DFT results

HSE06//r²SCAN+rVV10 gives the removal of one surface atom as H2O(g) on initially clean TiO$_2$-terminated tetragonal SrTiO$_3$(001) slab with 14.9 HF per square nanometre adsorbed (1.21 nm² surface cell) (remark: not checked against measurements; a rebuilt layer, which a real surface needn't reach; an upper bound) a minimum removal energy over the sites sampled, any ligands coming from the surface of 0.79 eV.
r²SCAN+rVV10 predicts that the removal of one surface atom as InCl3(g) on initially bare In0.5Ga0.5As(110), after adsorbing 8.2 Cl per nm² (1.46 nm² cell) (remark: not checked against measurements; a rebuilt layer, which a real surface needn't reach; an upper bound; the alloy is an ordered stand-in) has a minimum removal energy over the sites sampled, any ligands coming from the surface of 2.67 eV.